Q: What does PBEsol give for the (110) surface of tetragonal Fe4Pt3Ni (P4/mmm, #123) (thickness t = 9.4 Å)?
A: The WF is 4.97 eV.

Task: estimate the r²SCAN result for orthorhombic Mg4LaZn (Pmma, #51).
Answer: cell parameter a 8.347 Å, b 4.502 Å and c 7.740 Å

Q: What does r²SCAN give for a V_Y^{×} center in cubic LaYAl2 (Fm-3m, #225) (supercell of 32 atoms)?
A: The electronic DOS in a window of about ±0.4 eV centered on the Fermi energy is 0.460 states/eV per atom.

Q: What does MACE-MPA-0 (machine-learned potential) give for the (010) surface of monoclinic Ga2Ti2O7 (P21/c, #14) (thickness t = 4.9 Å)?
A: The surface energy γ is 0.55 J/m^2.

Task: estimate the HSE06 result for a Pb_Sn center in trigonal Ba3MnSn2O9 (P-3m1, #164) (substituted fraction x = 1/4) (remark: doubtful: it includes the strain energy of another functional's geometry).
Answer: ΔE_sub 2.91 eV

Q: What does PBEsol give for a S_P center (4-fold site) in beta-WP2 (substituted fraction x = 1/24)?
A: The electronic DOS in a window of about ±0.4 eV centered on the Fermi energy is 0.185 states/eV per atom.

Q: What does r²SCAN give for the (001) surface of triclinic Au3Ag2In2 (P-1, #2) (thickness t = 19.8 Å)?
A: The WF is 4.00 eV.

Task: estimate the WC result for a neutral Ga-on-Mg antisite in Sr3Mg2Au4Ga2 (P-3m1) (33-atom cell).
Answer: electronic DOS in a window of about ±0.4 eV centered on the Fermi energy 0.530 states/eV per atom

Task: estimate the PBEsol result for a Nb_Na^{×} center in cubic Na3NbSe4 (I-43m, #217) (vs. pure elements, 32 atoms/cell).
Answer: defect formation enthalpy ΔHf 2.67 eV

Q: What does r²SCAN+D4 give for the (100) surface of tetragonal SrAg5In (I-4m2, #119) (thickness t = 3.6 Å)?
A: The surface energy γ is 1.01 J/m^2.

Q: What does N12-SX give for the (11-20) surface of rhombohedral In3Ga2P4Sb (R3m, #160) (thickness t = 8.2 Å)?
A: The electron affinity χ is 3.48 eV.

Q: What does MACE-MPA-0 (machine-learned potential) give for a La_i^{×} center in tetragonal La4Pt (I4/m, #87) (25-atom simulation cell, Pt-rich chemical potentials)?
A: The defect formation enthalpy ΔHf is 1.02 eV.

Q: What does r²SCAN+D3(BJ) give for a Cl_S center (site 3 of 3) in monoclinic Ti2Pt2S3Se5 (Pm, #6) (x_Cl = 8.33%)?
A: The cell parameter a is 6.193 Å, the b is 3.575 Å, the c is 11.26 Å, the doped-site bond distance d_avg, averaged over the 3 nearest neighbours is 2.524 Å and the ΔV/V (per-atom volumes) is -0.311 %.

Q: What does PBEsol+D3 give for an Au_Mg center in orthorhombic MgGeN2 (substituted fraction x = 1/8) (remark: doubtful: it includes the strain energy of another functional's geometry)?
A: The ΔE_sub is 5.26 eV.

Task: estimate the SOGGA result for the (110) surface of tetragonal ZnBr2 (I-42d, #122) (thickness t = 6.1 Å) (remark: doubtful: it includes the strain energy of another functional's geometry).
Answer: surface energy γ 0.22 J/m^2

Task: estimate the HSE06 result for a Ti_Hf center (13-fold site) in tetragonal Hf4RhAu (P4/mmm, #123) (substituted fraction x = 1/16).
Answer: ΔE_sub 0.23 eV